First-principles data

rev-vdW-DF2 run on OH-terminated amorphous SiO₂ (4.1 OH nm⁻²), band of the antisymmetric Si-O stretch of O bonded to two Si (one mode per cell) at the reacting site after the step O-H* + Si(nPr)Cl3 → O-Si(nPr)Cl2* + HCl, in-plane cell area of 1.5 nm² (remark: one small patch, and a learned potential made the glass; the product may have lower forms) finished: mean length of the stretching bonds = 1.625 Å
DFT-PBEsol run on hydroxylated monoclinic HfO2(001), with 7.6 bridging OH per nm², band of the O-H stretch of hydrogen-bonded OH bonded to two Hf (3 modes per cell) at the reacting site before the step O-H* + HfCl4 → O-HfCl3* + HCl, 1.1 nm² cell finished: mean length of the stretching bonds = 1.002 Å
DFT-PBEsol run on clean Si(001)-2×1, band of the Ge-H stretch of GeH bonded to three Si (one mode per cell) at the reacting site after the step GeH4(g) → GeH3* + H* (at neighbouring atoms of two dimers in one row (bare Ge and bare Ge)), 2.4 nm² cell (remark: the product may have lower forms) finished: mean length of the stretching bonds = 1.551 Å
r²SCAN+rVV10 run on Si0.5Ge0.5(100), with OH on each dimer's Si and H on its Ge, on alternate sides of the row, band of the Ge-H stretch of GeH bonded to three Si (one mode per cell), in-plane cell area of 1.2 nm² (remark: one random arrangement of the alloy) finished: mean length of the stretching bonds = 1.544 Å, Cartesian force constant between the bond's two atoms (along the bond) = 14.6 eV/Å²